Computed values

AlFeLa2C (P4/mmm) was studied in vdW-DF-C09, where its net spin moment equals 0.12 μB/atom.

A two-dimensional structure of SnZrSe4 (P21/m) (1-layer-thick film) was studied in HSE12s, where its computed direct band gap equals 1.685 eV.

GeNO2 (Pm) was studied in HSE06+D3(BJ), where its computed widest DOS gap near the Fermi level EF equals 4.973 eV and its computed E_gap (HOMO-LUMO) equals 4.973 eV.

A film, in (100) orientation, of Fe4YGe2 (thickness ≈ 7 Å, Si substituted for the outermost Ge) was studied in r2SCAN, where its mean density of states in a window of roughly ±0.2 eV centred on EF equals 0.798 states/eV per atom, its spin polarisation of the electronic states near the Fermi level equals -31.19 % and its maximum atom-resolved spin moment equals 2.658 Bohr magnetons.

ScSbSe3 (P21/m) was studied in BEEF-vdW, where its CBM effective mass equals 0.68 m_0.

Within PBEsol+DMFT, a (0 1 0)-oriented PdRuO4 surface (Cmmm) (9.5 Å slab) is found to have a max. long-lived d moment (PM state) of 1.784 Bohr magnetons and a largest instantaneous d-shell magnetic moment of 2.295 Bohr magnetons.

Within PBEsol, GaPd2Sc2 (Immm) is found to have a Debye temperature from elastic constants of 263.9 K.

Within optB88-vdW, ordered Hf0.5Zr0.5B2 (P6/mmm) is found to have a computed band gap of 0.00 eV.

Within r²SCAN+rVV10, ordered Hg0.25Zn0.75Se0.5Te0.5 (R3m) is found to have a computed E_gap (HOMO-LUMO) of 0.016 eV.

Within r2SCAN, the (10-10) surface of Y3GeTe2 (P-3m1) (11.0 Å film) is found to have an E_surf of 1.12 J/m2.

CoNi3 (R-3m) was studied in EAM (force field), where its K0 equals 180 GPa.

a (1 1 1)-oriented Cs2GeBr6 surface (Fm-3m) (12.3 Å slab) was studied in PBEsol, where its computed band gap equals 1.03 eV.